Calculated properties

[r2SCAN+rVV10] charge-neutral 180° DW in monolayer SnS-type GeS, at -2% strain along the armchair axis with the other axis held, started on a row with an upper metal, two walls per 10 cells (remark: not checked against measurements; the wall may be at a saddle, and functionals differ widely): wall energy (negative if stripes are preferred) = 212.38 meV/Å, wall width (from the steepest gradient between rows) = 4.2 Å, peak polar displacement between the walls as a share of the uniform layer's = 1.07
[DFT (PBEsol)] uncharged 180° domain wall in an SnS-type monolayer of Sn2SSe (Sn and S above, Sn and Se below), started on a row with an upper metal, two walls per 6 cells (remark: not checked against measurements; the wall may be at a saddle, and functionals differ widely): wall energy (negative if stripes are preferred) = 9.09 meV/Å, peak polar displacement between the walls as a share of the uniform layer's = 0.61